First-principles data

removal of the CH3C(O)CHC(CH2)O ligand from adsorbed Rh(CH3C(O)CHC(CH2)O) on Rh(100) to form Rh* + CH3C(O)CHC(CH2)O*; r2SCAN+rVV10//rev-vdW-DF2 (remark: the same calculation in rev-vdW-DF2 missed its lab check; the barrier may be too low, as DFT didn't follow the whole path; an earlier saddle may be higher); activation energy from the adsorbed reactant: 0.92 eV
IrO(CH2CHCHCH2)* fragmentation step giving IrO* + CH2CHCHCH2* on an Ir(100) slab; r2SCAN+rVV10//rev-vdW-DF2 (remark: the same calculation in rev-vdW-DF2 missed its lab check; the surface itself rearranges; only an estimate, as no saddle converged); activation energy from the adsorbed reactant: 0.95 eV